Calculated properties

Q: What does r2SCAN+rVV10 with HSE06 band edges give for the 2D heterostructure GeH/MgAl₂Se₄?
A: The electron barrier from the lower sheet into the upper is 0.0809 eV.